Calculated properties

Calculations on coesite (silica) (under biaxial strain of -4.5% in the (001) plane) with non-SCC DFTB (tight binding) yield a strain energy of 26.23 meV/atom and a half-trace of the in-plane stress tensor (compression negative) of -9.144 GPa.